Computed values

- Au6CuPdIn2 (space group P3m1), 2 + 2 superlattice: GGA-PBEsol E$_{f}$ -0.03 eV/atom
- In$_{4}$SbAs$_{2}$P (space group Pm), m/n superlattice, m = 2, n = 2: GGA-PBEsol E$_{f}$ -0.13 eV/atom
- NiAuSn4 (space group P4/mmm): BEEF-vdW (remark: doubtful: it includes the strain energy of another functional's geometry) E$_{f}$ -0.07 eV/atom
- Mo$_{2}$CoPt (space group I4/mmm): PET-OMat-S (machine-learned potential) E$_{f}$ -0.14 eV/atom
- CaLaTe2 (space group P4/mmm): WC (remark: doubtful: it includes the strain energy of another functional's geometry) E$_{f}$ -1.60 eV/atom
- Mn$_{2}$Co$_{4}$SiGe (space group P4/nmm), m/n superlattice, m = 2, n = 2: GGA-PBEsol E$_{f}$ -0.38 eV/atom
- Nb$_{2}$CoIrSi$_{2}$ (space group P$\bar{4}$m2), m/n superlattice, m = 2, n = 2: r²SCAN E$_{f}$ -0.72 eV/atom
- C15 TiCo2 (space group Fd-3m): GGA-PBEsol E$_{f}$ -0.32 eV/atom
- HfSc2Au (space group P4/mmm): rSCAN (remark: doubtful: it includes the strain energy of another functional's geometry) E$_{f}$ -0.40 eV/atom
- Mn$_{3}$Co (space group P$\bar{6}$m2): GGA-PBEsol E$_{f}$ -0.04 eV/atom
- InCrFCl2 (space group P4/mmm): vdW-DF2 (remark: doubtful: it includes the strain energy of another functional's geometry) E$_{f}$ -1.71 eV/atom
- HfI$_{2}$Cl (space group Ama2): r2SCAN+D3(BJ) E$_{f}$ -1.51 eV/atom
- Hf$_{2}$InC (space group R$\bar{3}$m): GGA-PBEsol E$_{f}$ -0.75 eV/atom
- fluorite-type NiSi$_{2}$: r²SCAN E$_{f}$ -0.35 eV/atom; vs experiment: formation enthalpy = -20.7 kcal/mol, or -0.299 eV/atom (CaF2 type)
- Cu$_{3}$In (space group Pmmn): r²SCAN E$_{f}$ -0.01 eV/atom
- YPtGe$_{2}$ (space group Cmcm): PET-OMAD-S (machine-learned potential) E$_{f}$ -0.87 eV/atom
- RhNi3 (space group I4/mmm): GGA-PBEsol E$_{f}$ 0.02 eV/atom
- WPd$_{2}$Cd (space group R$\bar{3}$m): RPA@r2SCAN E$_{f}$ -0.03 eV/atom
- V5Pd (space group P4/mmm): AM05 E$_{f}$ -0.09 eV/atom
- Fe$_{2}$PtPdSiGe (space group P4mm), m/n superlattice, m = 2, n = 2: rSCAN (remark: doubtful: it includes the strain energy of another functional's geometry) E$_{f}$ -0.26 eV/atom
- La$_{2}$Ni$_{2}$SnSiN$_{2}$ (space group P4mm), m/n superlattice, m = 1, n = 1: HSE E$_{f}$ -0.93 eV/atom
- Sc$_{4}$Ir$_{2}$CoNi (space group R$\bar{3}$m), m/n superlattice, m = 2, n = 2: GGA-PBEsol E$_{f}$ -0.74 eV/atom
- RbCuC$_{2}$ (space group P4$_{2}$/mmc): DFT-LDA E$_{f}$ 0.41 eV/atom
- TaAsP (space group Cm): r²SCAN E$_{f}$ -0.63 eV/atom